Relaxed structures from a DFT study of these cases:
- an O vacancy with added F near the interface of Hf0.5Zr0.5O2/SiO2 on Si(001)
- an O vacancy near the interface of Hf0.5Zr0.5O2/SiO2 on Si(001)

They can include metastable forms and reference structures, such as a clean host or a free molecule. Learned potentials proposed many of the starting structures, and made any amorphous part.

A periodic cell (FH4Hf17O129Si122Zr16, charge +1), relaxed in r2SCAN:
289
Lattice="10.8885 0 0 0 10.8885 0 1.0861 -0.355 38.0228" pbc="T T T"
O 2.862 2.716 0.118
O 8.329 8.095 0.191
Si 4.033 3.848 0.292
Si 9.461 9.261 0.284
Si 1.597 1.723 0.408
Si 2.009 7.041 0.392
Si 4.112 9.373 0.423
Si 7.209 6.958 0.507
Si 7.512 1.79 0.578
Si 9.186 3.564 0.607
Si 2.83 0.038 1.61
Si 0.246 8.136 1.554
Si 8.479 0.007 1.725
Si 5.674 2.769 1.658
Si 3.029 5.447 1.729
Si 5.638 8.179 1.75
Si 8.314 5.368 1.802
Si 0.108 2.747 1.852
Si 4.275 1.359 2.978
Si 9.791 6.774 3.005
Si 1.539 9.516 3.005
Si 1.565 4.135 3.078
Si 4.351 6.783 3.135
Si 7.038 9.552 3.057
Si 9.791 1.276 3.197
Si 6.933 4.084 3.165
Si 5.631 0.005 4.39
Si 2.934 2.715 4.383
Si 8.355 2.683 4.446
Si 0.219 5.466 4.448
Si 8.409 8.143 4.377
Si 2.919 8.167 4.391
Si 5.651 5.444 4.543
Si 0.262 10.814 4.5
Si 1.614 1.345 5.797
Si 6.988 1.335 5.788
Si 4.259 4.053 5.81
Si 9.741 4.064 5.783
Si 1.577 6.818 5.788
Si 7.066 6.81 5.813
Si 4.292 9.516 5.771
Si 9.743 9.47 5.803
Si 8.367 -0.035 7.121
Si 0.22 2.698 7.141
Si 5.645 2.699 7.148
Si 2.914 5.44 7.143
Si 5.668 8.162 7.146
Si 2.957 -0.013 7.168
Si 8.399 5.42 7.172
Si 0.213 8.128 7.171
Si 4.322 1.345 8.533
Si 9.725 1.325 8.485
Si 7.011 4.047 8.509
Si 1.57 4.08 8.505
Si 4.302 6.773 8.499
Si 9.756 6.771 8.547
Si 1.577 9.495 8.509
Si 7.035 9.513 8.515
Si 11.064 -0.056 9.842
Si 5.702 -0.008 9.882
Si 2.961 2.744 9.851
Si 8.359 2.668 9.866
Si 5.653 5.405 9.868
Si 11.103 5.4 9.902
Si 2.956 8.141 9.864
Si 8.378 8.139 9.885
Si 1.568 1.341 11.095
Si 9.699 4.031 11.222
Si 1.594 6.777 11.229
Si 7.003 6.767 11.224
Si 4.358 9.497 11.203
Si 7.038 1.323 11.304
Si 4.33 4.058 11.286
Si 9.714 9.498 11.278
Si 2.971 0.04 12.418
Si 11.078 2.608 12.479
Si 8.335 5.401 12.588
Si 2.974 5.463 12.613
Si 5.694 8.138 12.619
Si 11.113 8.127 12.587
Si 8.341 -0.076 12.711
Si 5.689 2.687 12.685
Si 1.558 3.997 13.756
Si 1.677 9.551 13.761
Si 4.291 1.259 13.949
Si 9.731 6.756 13.926
Si 9.794 1.267 13.974
Si 4.284 6.862 14.03
Si 7.021 4.074 14.077
Si 7.002 9.437 14.147
Si 2.65 2.459 15.107
Si 10.945 5.144 15.087
Si 0.583 0.122 15.196
Si 8.745 2.922 15.235
Si 3.302 8.688 15.199
Si 5.851 5.735 15.349
Si 5.098 10.337 15.252
Si 8.235 7.802 15.428
O 1.572 1.346 15.627
O 9.866 4.04 15.727
O 7.064 6.731 15.829
H 0.847 5.799 16.154
O 3.092 3.181 16.502
O 8.2 2.164 16.59
O 11.298 10.208 16.63
H 5.372 -0.131 16.658
O 5.047 5.409 16.745
O 2.509 8.485 16.66
O 8.971 8.122 16.882
Si 1.389 9.273 17.537
O 6.494 3.622 17.882
O 10.03 5.918 17.939
Si 7.848 2.757 18.048
Si 2.56 3.319 18.018
O 1.06 3.987 18.062
Si 5.278 4.653 18.144
Si 9.814 7.51 18.119
O 11.256 8.24 18.278
O 9.211 3.502 18.566
Si 10.5 4.515 18.612
O 2.442 1.885 18.745
O 3.826 4.123 18.695
O 2.226 10.126 18.654
O 7.36 1.619 19.075
O 5.897 5.606 19.313
O 8.972 7.731 19.535
Si 2.092 0.565 19.58
O 11.396 0.583 19.99
O 6.342 10.173 19.967
O 8.9 -0.091 20.141
Si 7.391 0.518 20.225
O 10.759 4.822 20.183
Si 6.366 5.34 20.832
Si 10.299 -0.144 20.874
O 2.952 0.55 20.95
Si 9.175 8.104 21.082
O 7.853 4.795 21.179
O 10.478 9.104 21.19
Hf 5.893 8.923 21.386
O 5.303 4.293 21.51
O 6.328 6.835 21.495
O 7.212 1.097 21.713
O 3.21 5.848 21.725
Zr 9.802 4.711 21.835
O 4.042 8.347 21.927
O 7.899 8.75 21.919
O 9.456 6.84 22.084
F 10.149 2.732 22.204
O 2.9 3.208 22.23
Si 3.897 4.472 22.253
O 1.456 7.77 22.257
O 10.481 0.217 22.441
Si 2.945 7.269 22.441
O 5.26 10.43 22.649
Hf 3.189 1.118 22.828
O 11.367 4.988 23.176
Zr 7.613 6.763 23.334
Zr 11.533 9.305 23.286
O 2.447 10.051 23.38
Hf 6.582 0.921 23.605
O 1.507 1.838 23.636
O 4.933 2.061 23.632
O 6.49 5.155 23.835
O 3.832 4.706 23.903
O 8.888 5.007 23.938
Hf 10.386 1.598 24.027
O 8.388 2.072 24.027
O 5.876 7.737 24.029
O 3.318 7.302 24.105
Hf 1.834 3.871 24.189
Zr 4.405 9.293 24.214
Zr 10.444 6.092 24.834
O 8.73 7.559 24.825
O 11.469 7.919 24.788
O 10.704 -0.198 24.858
O 6.27 10.215 24.921
Zr 7.52 3.718 25.044
Hf 5.048 6.031 25.014
O 3.721 0.398 25.086
O 10.992 3.166 25.272
O 1.411 5.536 25.539
O 6.594 1.747 25.605
Zr 4.563 2.291 25.816
O 2.692 3.051 25.894
O 5.599 4.116 25.919
Hf 2.171 7.368 26.118
O 3.728 8.835 26.123
O 6.716 6.352 26.345
O 3.796 6.111 26.566
O 8.632 9.822 26.592
O 9.773 6.059 26.684
Zr 6.818 -0.19 26.834
O 1.474 0.855 26.943
O 8.01 3.813 26.944
Hf 8.302 7.662 26.857
Hf 10.533 10.497 26.902
O 1.283 9.179 26.971
Zr 3.022 10.535 27.018
O 9.941 1.542 27.091
Hf 0.926 2.793 27.207
O 4.737 0.906 27.396
O 6.534 8.838 27.628
Zr 6.508 4.983 27.927
O 1.921 6.925 28.137
O 9.96 7.985 28.123
O 7.311 1.188 28.247
O 10.399 3.993 28.259
O 4.926 3.661 28.403
O 2.272 3.782 28.37
Hf 8.892 2.569 28.472
Zr 3.367 5.502 28.569
O 8.009 6.249 28.607
Hf 9.938 5.917 28.86
O 5.221 6.425 28.921
O 2.77 9.774 28.986
O 10.605 10.393 28.963
Zr 11.712 8.561 29.097
Zr 5.628 1.931 29.275
O 0.887 1.927 29.422
O 7.301 3.531 29.461
Hf 5.788 8.357 29.474
O 5.442 10.508 29.71
O 3.74 1.544 29.938
O 11.075 6.964 30.211
Hf 2.343 2.983 30.285
O 9.248 1.935 30.354
O 2.922 5.1 30.444
O 7.386 8.213 30.471
Hf 3.656 10.41 30.616
Zr 10.884 0.542 30.701
O 9.539 4.732 30.802
O 4.429 8.509 30.969
O 11.756 9.402 31.006
O 5.825 2.582 31.312
Zr 7.91 3.3 31.506
O 1.975 0.906 31.668
O 1.031 3.723 31.714
Si 10.563 4.548 32.034
Si 7.705 8.443 32.04
O 3.473 3.381 32.165
O 7.069 5.009 32.152
O 2.393 7.245 32.334
O 9.167 7.886 32.306
Hf 11.156 7.901 32.269
O 9.866 0.176 32.398
O 7.459 10 32.367
Si 4.824 2.633 32.605
Zr 2.507 5.207 32.573
O 7.76 1.744 32.712
O 11.214 5.848 32.721
O 3.205 9.869 32.763
O 4.284 1.127 32.939
O 6.493 7.649 32.871
Si 8.377 0.291 33.021
O 4.726 5.987 33.044
Si 2.757 0.511 33.068
O 9.74 3.627 33.129
Hf 4.05 7.986 33.056
Si 6.373 5.993 33.199
O 5.432 3.35 33.932
O 11.189 8.759 34.04
O 1.929 0.809 34.38
O 2.429 5.24 34.519
O 8.218 0.09 34.632
O 7.184 5.866 34.601
Si 9.973 3.461 34.802
O 3.4 7.654 34.901
O 11.501 2.904 35.124
O 8.776 2.527 35.315
O 9.252 7.49 35.331
O 3.475 2.574 35.391
O 9.635 4.936 35.35
Si 1.949 1.981 35.52
Si 5.102 2.832 35.469
Si 10.743 8.17 35.473
O 6.184 1.602 35.607
Si 8.486 6.081 35.57
Si 2.435 6.493 35.552
Si 7.794 1.27 35.655
O 11.813 7.008 35.822
O 5.43 3.836 36.707
O 10.801 9.249 36.708
O 1.863 1.285 36.977
O 2.867 5.905 36.997
O 8.157 0.805 37.143
O 7.87 5.996 37.065
H 5.85 9.585 37.233
H 10.744 3.623 37.291
O 4.116 7.882 37.965

A periodic cell (FH4Hf17O129Si122Zr16, net moment 1 μB), relaxed in r2SCAN:
289
Lattice="10.8885 0 0 0 10.8885 0 1.0861 -0.355 38.0228" pbc="T T T"
O 2.867 2.756 0.134
O 8.328 8.134 0.189
Si 4.043 3.885 0.279
Si 9.467 9.296 0.259
Si 1.606 1.758 0.408
Si 2.015 7.079 0.387
Si 4.118 9.415 0.425
Si 7.211 6.991 0.483
Si 7.519 1.822 0.568
Si 9.193 3.598 0.602
Si 0.248 8.174 1.544
Si 2.836 0.078 1.615
Si 5.681 2.805 1.649
Si 8.489 0.041 1.715
Si 3.038 5.485 1.724
Si 5.646 8.212 1.741
Si 0.113 2.782 1.85
Si 8.317 5.406 1.791
Si 4.281 1.401 2.978
Si 9.792 6.815 2.997
Si 1.539 9.554 3.001
Si 7.043 9.59 3.049
Si 1.57 4.176 3.073
Si 4.354 6.823 3.132
Si 9.794 1.313 3.194
Si 6.937 4.124 3.158
Si 5.636 0.044 4.386
Si 8.357 2.723 4.442
Si 2.936 2.756 4.383
Si 0.221 5.507 4.442
Si 2.92 8.207 4.389
Si 8.411 8.183 4.375
Si 0.263 -0.034 4.499
Si 5.654 5.483 4.539
Si 1.614 1.387 5.797
Si 6.989 1.378 5.787
Si 4.26 4.096 5.811
Si 9.741 4.106 5.781
Si 1.576 6.86 5.788
Si 7.066 6.852 5.813
Si 9.742 9.512 5.804
Si 4.292 9.559 5.77
Si 8.366 0.009 7.124
Si 0.219 2.741 7.142
Si 5.644 2.741 7.149
Si 2.914 5.484 7.145
Si 5.666 8.204 7.147
Si 2.957 0.03 7.17
Si 8.399 5.462 7.173
Si 0.212 8.171 7.174
Si 4.32 1.39 8.538
Si 9.722 1.371 8.489
Si 1.566 4.125 8.506
Si 7.007 4.092 8.512
Si 4.298 6.82 8.505
Si 1.576 9.539 8.513
Si 7.031 9.559 8.518
Si 9.751 6.816 8.551
Si 11.061 -0.011 9.847
Si 5.694 0.033 9.889
Si 8.354 2.714 9.871
Si 2.958 2.791 9.854
Si 11.1 5.447 9.905
Si 5.65 5.453 9.875
Si 2.952 8.187 9.875
Si 8.372 8.186 9.891
Si 1.566 1.387 11.099
Si 9.691 4.083 11.225
Si 1.588 6.823 11.24
Si 6.993 6.823 11.235
Si 4.352 9.543 11.221
Si 7.029 1.367 11.308
Si 4.32 4.112 11.292
Si 9.71 9.543 11.285
Si 2.962 0.088 12.434
Si 11.072 2.657 12.473
Si 2.969 5.517 12.632
Si 8.333 5.462 12.593
Si 5.683 8.184 12.648
Si 11.108 8.173 12.601
Si 8.333 -0.035 12.716
Si 5.677 2.736 12.683
Si 1.543 4.045 13.758
Si 1.665 9.6 13.78
Si 9.725 6.811 13.95
Si 4.281 1.316 13.96
Si 9.787 1.317 13.962
Si 7.007 4.133 14.059
Si 4.263 6.92 14.072
Si 7.002 9.483 14.171
Si 2.627 2.507 15.115
Si 10.935 5.188 15.101
Si 0.555 0.165 15.211
Si 8.725 2.974 15.204
Si 3.291 8.772 15.245
Si 5.101 10.403 15.263
Si 5.838 5.77 15.366
Si 8.231 7.845 15.475
O 1.559 1.382 15.622
O 9.845 4.083 15.705
O 7.051 6.77 15.825
H 0.831 5.827 16.181
O 8.149 2.2 16.524
O 3.042 3.25 16.499
O 11.243 10.257 16.637
H 5.377 -0.057 16.665
O 2.521 8.642 16.719
O 5.066 5.416 16.763
O 8.936 8.137 16.938
Si 1.331 9.351 17.59
O 6.424 3.555 17.901
Si 7.806 2.722 18.015
Si 2.521 3.346 18.03
O 9.987 5.928 17.973
O 1.007 3.982 18.083
Si 5.251 4.637 18.163
Si 9.796 7.527 18.182
O 11.254 8.225 18.242
O 9.161 3.492 18.52
Si 10.443 4.513 18.639
O 2.493 1.9 18.723
O 3.772 4.178 18.688
O 2.044 10.212 18.763
O 7.376 1.486 18.938
O 5.878 5.551 19.346
O 9.011 7.778 19.604
Si 2.091 0.668 19.681
O 6.509 10.034 19.902
Si 7.44 0.46 20.168
O 0.577 0.945 20.205
O 10.687 4.789 20.211
O 9.027 0.059 20.252
Si 6.312 5.196 20.869
O 3.033 0.575 20.975
Si 10.17 0.788 21.1
O 7.776 4.582 21.153
Si 9.213 8.069 21.188
F 9.723 2.394 21.301
Hf 5.927 8.775 21.291
O 5.231 4.145 21.503
O 6.302 6.679 21.546
O 10.413 9.033 21.521
O 7.146 1.131 21.597
Zr 9.696 4.573 21.845
O 3.215 5.722 21.811
O 4.063 8.229 21.952
O 7.844 8.608 21.98
O 9.358 6.654 22.052
O 2.779 3.135 22.267
Si 3.86 4.325 22.312
O 1.457 7.623 22.296
Si 2.946 7.163 22.47
O 10.39 0.387 22.634
O 5.448 10.215 22.573
Hf 3.08 1.096 22.924
O 11.242 4.68 23.182
Zr 11.481 9.238 23.23
O 2.443 9.976 23.281
O 4.987 1.911 23.427
Zr 7.582 6.692 23.367
Hf 6.631 0.83 23.491
O 1.339 1.772 23.756
O 6.445 5.051 23.847
O 8.499 2.078 23.941
O 3.871 4.496 23.985
O 8.838 4.955 23.954
O 3.336 7.187 24.125
O 5.868 7.639 24.098
Zr 4.392 9.209 24.115
Hf 1.815 3.731 24.29
Hf 10.358 1.444 24.5
Zr 10.461 5.995 24.818
O 8.746 7.493 24.822
O 11.467 7.811 24.763
O 6.161 10.184 24.893
O 10.702 10.42 24.939
O 3.639 0.369 24.975
Zr 7.498 3.646 25.03
Hf 5.036 5.951 25.048
O 6.595 1.718 25.453
Zr 4.478 2.309 25.526
O 10.971 3.187 25.459
O 1.442 5.493 25.477
O 5.605 4.076 26.023
O 2.636 3.008 26.072
Hf 2.164 7.339 26.087
O 3.696 8.828 26.052
O 6.718 6.311 26.349
O 8.495 9.779 26.507
O 3.794 6.095 26.606
O 9.825 6.037 26.697
Zr 6.669 -0.222 26.773
Hf 8.273 7.648 26.814
O 1.35 0.773 26.916
O 9.803 1.376 26.87
O 8.023 3.774 26.926
Hf 10.423 10.242 26.948
Zr 2.988 10.557 26.903
O 1.305 9.118 26.962
O 4.702 0.905 27.305
Hf 0.972 2.73 27.314
O 6.474 8.802 27.606
Zr 6.511 4.951 27.929
O 9.984 8.155 27.953
O 1.884 6.881 28.135
O 7.242 1.142 28.195
Hf 8.85 2.445 28.349
O 10.353 3.894 28.278
O 2.222 3.851 28.458
O 4.888 3.754 28.555
Zr 3.401 5.521 28.601
O 8.059 6.239 28.588
Hf 9.964 5.845 28.79
O 5.259 6.441 28.938
O 2.777 9.759 28.922
O 10.621 10.408 28.995
Zr 0.873 8.549 29.062
Zr 5.573 1.92 29.196
O 0.943 1.907 29.421
O 7.323 3.472 29.399
Hf 5.792 8.372 29.462
O 5.405 10.502 29.687
O 3.723 1.53 29.928
O 10.993 7 30.153
O 9.257 1.886 30.278
Hf 2.378 3.005 30.309
O 7.416 8.261 30.438
O 2.927 5.151 30.495
Hf 3.608 10.388 30.571
Zr 10.904 0.548 30.694
O 9.562 4.695 30.793
O 4.409 8.499 30.957
O 0.961 9.392 30.986
O 5.843 2.552 31.281
Zr 7.926 3.273 31.419
O 2.001 0.908 31.684
O 1.051 3.704 31.738
Si 10.58 4.537 32.028
Si 7.723 8.454 32.01
O 7.081 4.979 32.119
O 3.511 3.392 32.165
Hf 11.171 7.907 32.227
O 9.183 7.903 32.298
O 9.883 0.155 32.391
O 2.4 7.252 32.351
O 7.462 10.001 32.384
Si 4.864 2.633 32.586
Zr 2.526 5.212 32.576
O 7.803 1.754 32.687
O 11.23 5.856 32.683
O 6.514 7.634 32.822
O 3.244 9.876 32.775
Si 8.396 0.294 33.007
O 4.315 1.148 32.98
O 4.746 5.985 33.042
Hf 4.073 7.992 33.03
Si 2.798 0.516 33.072
O 9.77 3.633 33.142
Si 6.397 5.979 33.158
O 5.465 3.36 33.921
O 11.208 8.761 34.013
O 1.963 0.817 34.388
O 2.436 5.254 34.535
O 8.238 0.114 34.626
O 7.22 5.87 34.564
Si 9.995 3.476 34.799
O 3.433 7.668 34.898
O 11.52 2.914 35.138
O 8.798 2.551 35.331
O 9.274 7.505 35.322
O 3.497 2.598 35.402
O 9.662 4.951 35.361
Si 10.764 8.189 35.447
Si 1.973 1.995 35.514
Si 5.123 2.853 35.451
Si 8.506 6.095 35.544
Si 2.459 6.52 35.543
Si 7.813 1.292 35.646
O 6.204 1.624 35.616
O 11.841 7.046 35.833
O 5.445 3.859 36.697
O 10.804 9.276 36.686
O 1.882 1.306 36.979
O 2.886 5.938 37
O 7.878 6.029 37.043
O 8.17 0.823 37.141
H 5.854 9.63 37.237
H 10.764 3.66 37.293
O 4.118 7.927 37.974

A periodic cell (FH4Hf17O129Si122Zr16, charge +1), relaxed in r2SCAN:
289
Lattice="10.8885 0 0 0 10.8885 0 1.0861 -0.355 38.0228" pbc="T T T"
O 2.873 2.748 0.113
O 8.336 8.125 0.173
Si 4.05 3.874 0.285
Si 9.474 9.285 0.27
Si 1.615 1.749 0.408
Si 2.022 7.068 0.396
Si 4.119 9.403 0.419
Si 7.221 6.982 0.487
Si 7.528 1.815 0.575
Si 9.198 3.592 0.601
Si 2.842 0.068 1.613
Si 0.254 8.164 1.55
Si 8.495 0.033 1.719
Si 5.687 2.796 1.652
Si 3.046 5.475 1.728
Si 5.651 8.205 1.736
Si 0.121 2.777 1.845
Si 8.325 5.399 1.794
Si 4.284 1.394 2.979
Si 9.796 6.808 3.002
Si 1.544 9.549 3.002
Si 7.045 9.583 3.049
Si 1.574 4.169 3.074
Si 4.362 6.819 3.132
Si 9.801 1.31 3.193
Si 6.941 4.119 3.158
Si 5.64 0.039 4.386
Si 8.363 2.719 4.441
Si 2.94 2.751 4.383
Si 0.226 5.502 4.444
Si 2.926 8.203 4.388
Si 8.414 8.179 4.375
Si 0.268 -0.037 4.499
Si 5.66 5.479 4.539
Si 1.617 1.385 5.797
Si 6.992 1.376 5.785
Si 4.263 4.095 5.809
Si 9.743 4.104 5.781
Si 7.069 6.849 5.813
Si 1.58 6.859 5.787
Si 9.745 9.511 5.802
Si 4.295 9.556 5.77
Si 8.369 0.009 7.122
Si 0.222 2.74 7.141
Si 5.647 2.741 7.146
Si 2.917 5.483 7.142
Si 5.669 8.203 7.146
Si 2.96 0.029 7.169
Si 8.402 5.461 7.173
Si 0.215 8.171 7.171
Si 4.321 1.392 8.534
Si 9.723 1.372 8.487
Si 1.568 4.127 8.503
Si 7.008 4.093 8.51
Si 4.299 6.821 8.502
Si 9.753 6.819 8.548
Si 1.576 9.541 8.511
Si 7.033 9.561 8.515
Si 11.062 -0.008 9.844
Si 5.697 0.037 9.883
Si 8.355 2.717 9.868
Si 2.958 2.794 9.851
Si 5.651 5.455 9.872
Si 11.102 5.451 9.901
Si 2.953 8.189 9.871
Si 8.374 8.19 9.887
Si 1.564 1.393 11.096
Si 9.691 4.09 11.22
Si 1.587 6.828 11.237
Si 6.993 6.827 11.23
Si 4.352 9.549 11.212
Si 7.03 1.372 11.304
Si 4.32 4.115 11.288
Si 9.71 9.548 11.282
Si 2.963 0.094 12.426
Si 11.07 2.665 12.471
Si 2.967 5.52 12.627
Si 8.335 5.47 12.588
Si 5.682 8.192 12.637
Si 11.107 8.179 12.597
Si 8.332 -0.027 12.713
Si 5.678 2.741 12.679
Si 1.54 4.052 13.758
Si 1.664 9.609 13.772
Si 9.722 6.821 13.948
Si 4.28 1.322 13.954
Si 9.782 1.331 13.962
Si 7.007 4.141 14.053
Si 4.26 6.929 14.058
Si 6.996 9.492 14.162
Si 2.626 2.51 15.108
Si 10.931 5.198 15.098
Si 0.554 0.179 15.197
Si 8.723 2.99 15.207
Si 3.287 8.777 15.233
Si 5.84 5.784 15.346
Si 5.096 10.408 15.259
Si 8.223 7.859 15.464
O 1.561 1.388 15.636
O 9.843 4.096 15.724
O 7.049 6.779 15.829
H 0.822 5.839 16.182
O 8.142 2.228 16.54
O 3.051 3.253 16.497
O 11.229 10.263 16.622
H 5.371 -0.055 16.663
O 5.059 5.429 16.745
O 2.51 8.639 16.711
O 8.919 8.162 16.939
Si 1.32 9.357 17.562
O 6.426 3.595 17.938
Si 7.806 2.759 18.022
Si 2.525 3.373 18.016
O 9.973 5.959 17.987
O 1.008 4.005 18.076
Si 5.241 4.673 18.149
Si 9.781 7.56 18.175
O 11.241 8.252 18.252
O 9.164 3.52 18.54
Si 10.447 4.54 18.618
O 2.498 1.938 18.744
O 3.767 4.209 18.686
O 2.036 10.231 18.735
O 7.386 1.537 18.974
O 5.852 5.609 19.334
Si 2.048 0.685 19.636
O 8.999 7.824 19.61
O 6.46 10.107 19.95
O 11.411 0.966 20.134
Si 7.394 0.531 20.212
O 10.702 4.817 20.2
O 8.964 0.089 20.357
Si 6.299 5.246 20.844
O 2.957 0.569 20.968
Si 10.168 0.826 21.098
O 7.768 4.638 21.134
Si 9.193 8.113 21.188
F 9.715 2.428 21.323
Hf 5.911 8.823 21.313
O 5.234 4.182 21.494
O 6.29 6.72 21.544
O 7.056 1.21 21.637
O 10.391 9.072 21.553
Zr 9.683 4.617 21.799
O 3.194 5.756 21.761
O 4.061 8.26 21.967
O 7.824 8.647 21.996
O 9.347 6.693 22.052
O 2.812 3.139 22.285
Si 3.855 4.371 22.28
O 1.455 7.652 22.293
Si 2.944 7.186 22.459
O 10.479 0.445 22.623
O 5.372 10.289 22.604
Hf 3.092 1.058 22.874
O 11.239 4.705 23.165
Zr 11.485 9.251 23.234
O 2.458 9.992 23.314
Zr 7.575 6.703 23.355
Hf 6.588 0.863 23.531
O 4.901 1.948 23.592
O 1.433 1.783 23.776
O 6.451 5.058 23.834
O 3.829 4.588 23.938
O 8.843 4.96 23.944
O 8.507 2.065 23.968
O 3.331 7.208 24.12
O 5.868 7.649 24.111
Hf 1.808 3.8 24.242
Zr 4.397 9.212 24.151
Hf 10.396 1.455 24.482
Zr 10.447 6.02 24.806
O 8.746 7.49 24.824
O 11.472 7.823 24.771
O 6.203 10.186 24.906
O 10.718 10.437 24.934
Zr 7.525 3.665 25.027
Hf 5.037 5.945 25.032
O 3.664 0.348 25.056
O 11.024 3.181 25.439
O 6.633 1.706 25.509
O 1.437 5.49 25.467
Zr 4.578 2.227 25.738
O 2.721 2.97 25.954
O 5.605 4.037 25.97
Hf 2.173 7.32 26.088
O 3.719 8.792 26.082
O 6.744 6.261 26.345
O 8.549 9.746 26.526
O 3.798 6.063 26.588
O 9.827 6.013 26.682
Hf 8.3 7.606 26.827
Zr 6.75 10.62 26.801
O 1.402 0.761 26.912
O 9.856 1.377 26.872
O 8.041 3.751 26.927
O 1.325 9.101 26.974
Hf 10.466 10.249 26.953
Zr 3 10.495 26.954
O 4.74 0.879 27.348
Hf 1.016 2.714 27.293
O 6.508 8.764 27.609
Zr 6.551 4.924 27.942
O 10.009 8.09 27.984
O 1.909 6.855 28.133
O 7.295 1.117 28.204
O 10.41 3.883 28.255
Hf 8.901 2.436 28.37
O 2.321 3.777 28.398
O 4.957 3.672 28.503
Zr 3.419 5.495 28.59
O 8.082 6.209 28.596
Hf 9.996 5.831 28.805
O 5.278 6.397 28.931
O 2.796 9.735 28.957
O 10.643 10.384 28.991
Zr 0.881 8.521 29.089
Zr 5.649 1.888 29.267
O 0.969 1.888 29.399
O 7.375 3.453 29.417
Hf 5.818 8.334 29.476
O 5.455 10.475 29.692
O 3.773 1.509 29.936
O 11.037 6.96 30.161
O 9.301 1.869 30.283
Hf 2.405 2.972 30.302
O 7.439 8.219 30.446
O 2.927 5.102 30.463
Hf 3.658 10.371 30.595
Zr 10.933 0.526 30.706
O 9.604 4.681 30.776
O 4.442 8.476 30.957
O 0.948 9.368 30.998
O 5.879 2.545 31.298
Zr 7.972 3.268 31.455
O 2.028 0.886 31.67
O 1.079 3.671 31.731
Si 10.615 4.514 32.02
Si 7.75 8.423 32.02
O 3.541 3.373 32.149
O 7.106 4.97 32.116
O 2.431 7.227 32.343
O 9.208 7.863 32.296
Hf 11.195 7.883 32.261
O 9.912 0.143 32.394
O 7.502 9.975 32.373
Si 4.887 2.617 32.598
Zr 2.558 5.188 32.586
O 7.827 1.725 32.675
O 11.265 5.826 32.684
O 6.533 7.615 32.83
O 3.264 9.856 32.763
Si 8.422 0.27 33.015
O 4.337 1.123 32.957
O 4.766 5.963 33.033
Si 2.817 0.498 33.072
O 9.778 3.617 33.119
Hf 4.094 7.968 33.052
Si 6.418 5.959 33.167
O 5.483 3.347 33.924
O 11.222 8.753 34.022
O 1.976 0.799 34.377
O 2.459 5.237 34.531
O 8.251 0.093 34.627
O 7.234 5.847 34.568
Si 10.008 3.457 34.792
O 3.445 7.643 34.897
O 11.535 2.897 35.111
O 8.805 2.531 35.303
O 9.677 4.936 35.337
O 9.286 7.489 35.31
O 3.51 2.579 35.378
Si 1.986 1.978 35.511
Si 5.137 2.836 35.462
Si 10.772 8.175 35.461
Si 7.826 1.274 35.65
O 6.215 1.604 35.604
Si 8.522 6.078 35.551
Si 2.468 6.497 35.555
O 11.848 7.021 35.814
O 5.458 3.846 36.697
O 10.823 9.261 36.69
O 1.893 1.293 36.971
O 2.891 5.919 37.005
O 7.898 6.008 37.044
O 8.188 0.818 37.14
H 5.851 9.618 37.226
H 10.755 3.645 37.282
O 4.119 7.915 37.962
